Calculated properties

NbAu4 (I4/m) by HISS → bulk modulus B_0 180 GPa
InHg2CsSe4 (I222) by AM05 → computed minimum direct band gap 1.603 eV
Al5P4As (Imm2) by r2SCAN → bulk modulus B_0 88 GPa
HfAl2MgO6 (R3) by PBEsol → bulk modulus B_0 187 GPa
InCrCu2O4 (C2/m) by HSEsol (remark: not the ground state) → computed electronic band gap 2.1 eV
monoclinic WO3 (P2_1/c), uniaxial strain ε = -1% along [100] by PET-OMat-S (machine-learned potential) (remark: without LO-TO splitting) → top zone-centre optical mode 1012 cm⁻¹
Al2CuSc (P4/mmm) by AM05 → V/N 16 A^3/atom
L12 TiPt3 (Pm-3m) by PBEsol+DMFT → highest long-lived on-site d-electron moment in the paramagnetic (PM) phase 0.087 μB, maximum instantaneous local moment of a d shell 1.553 μB, effective mass enhancement 1.077
LiCdSb (F-43m) by PBEsol → formation energy -0.4 eV/atom
ordered Ba0.5Ca0.5HN (I4_1md) by PBEsol+D3 → V/N 14 A^3/atom
As2O2Te (I4/mmm) by r2SCAN → V/N 16 A^3/atom
GaTaTiC (P-3m1) by OFR2 → computed electronic band gap 0.0 eV
GaAgY2 (P4/mmm) by r2SCAN → phonon-induced electrical resistivity parallel to the basal plane at 300 K 30.78 μΩ cm, phonon-limited resistivity along the c axis at 300 K 31.87 μΩ cm, electron-phonon mass enhancement parameter λ 0.353, electronic MFP λ_e (T = 300 K) 5.729 nm
ZnSn2PbTe4 (C2/m) by r2SCAN → density ρ 6.907 g/cm³, mean NN distance 3.041 Å, cell parameter a 14.63 Å, unit-cell parameter b 4.394 Å, c lattice constant 7.740 Å, conventional unit cell angle β 99.68 degrees
Zr2FeLiO6 (R3) by r2SCAN → computed electronic band gap 2.0 eV
Cd3PtBa (I4mm), lattice parameters set to BaPtIn3 values by PBEsol → DOS near E_F (about ±0.2 eV) 0.518 states/eV per atom
IrBa (R-3m), pressurized to 4 GPa by r2SCAN+D3(BJ) → V/N 27 A^3/atom
ordered YSc0.5In0.5N2 (Cmmm), uniaxial strain ε = -3% along [010] by PBEsol (remark: without LO-TO splitting) → top zone-centre optical mode 646 cm⁻¹
IrRuMoO6 (P3m1), ε_biax = +1% in the (0001) plane by r2SCAN → V/N 10 A^3/atom
Zn2MgSSe2 (I-4m2), (100) in-plane biaxial strain of +3%, no out-of-plane cell relaxation by PBEsol → E_strained − E_unstrained 16.76 meV per atom, mean in-plane stress σ_∥ (positive = tensile) 3.884 GPa
ordered Ga0.75Al0.25P0.25Sb0.75 (Cm), (010) in-plane biaxial strain of +2%, no out-of-plane cell relaxation by HSE06 → computed electronic band gap 0.5 eV
Mg3ZnO4 (Pmmm), +2.4% biaxial strain in the (001) plane by r2SCAN → computed minimum direct band gap 4.055 eV
Sb4AlP4As (I-4m2) by LDA+SOC (remark: doubtful: it includes the strain energy of another functional's geometry) → formation energy 0.2 eV/atom
ZnAl2GeO6 (R3) by SevenNet-0 (machine-learned potential) → V/N 9 A^3/atom
ordered ZnGe0.5Si0.5N2 (I-42m) by DD-RSH-CAM → computed electronic band gap 3.7 eV
ScZr2HgN (P4/mmm) by PET-OMat-S (machine-learned potential) (remark: without LO-TO splitting) → top zone-centre optical mode 529 cm⁻¹
Ca3ZnAl3In2 (P-62m) by PBEsol → formation energy -0.3 eV/atom
AgSbS2 (Pnma) by r2SCAN+D3(BJ) (remark: without LO-TO splitting) → top zone-centre optical mode 340 cm⁻¹
ZnIn2SnN4 (I-4) by PET-OMAD-S (machine-learned potential) (remark: without LO-TO splitting) → top zone-centre optical mode 604 cm⁻¹
GaScBaTe4 (P-42m) by MACE-MPA-0 (machine-learned potential) (remark: without LO-TO splitting) → top zone-centre optical mode 260 cm⁻¹
Pb2Rh (I4/mcm) by PBEsol → minimum optical phonon frequency ω_min at the Γ point (imaginary modes negative) 67.74 cm⁻¹
Ag3Pt (Pm-3m), uniaxial strain ε = +1% along [111] by HSE06 → V/N 17 A^3/atom